At the r2SCAN+rVV10//rev-vdW-DF2 level, the TaF4–F bond-breaking step TaF5* → TaF4* + F* on Al-terminated Al3Ta(110) with 7.2 CH3 nm⁻² preadsorbed (1.4 nm² of surface per periodic cell) (remark: the same calculation in rev-vdW-DF2 missed its lab check on clean surfaces' barriers; the layer has a lower arrangement that the search missed; the saddle has no imaginary mode on a rigid slab; the layer rearranges into a lower form than its reference) shows a change in apparent activation energy relative to the clean surface, both measured from the gas phase of 1.42 eV.
According to r2SCAN+rVV10//rev-vdW-DF2, the reaction Rh(MeCp)(chd)* → Rh(chd)* + (MeCp)* on Rh(111) precovered with 1.3 (MeCp) per nm² (1.57 nm² cell, chd: 1,3-cyclohexadiene) (remark: the same calculation in rev-vdW-DF2 missed its lab check on clean surfaces' barriers; the clean surface's value is doubtful; the saddle is mainly another motion than the bond's breaking; the slab's lower magnetic state isn't used) has a change in apparent activation energy relative to the clean surface, both measured from the gas phase of 0.60 eV.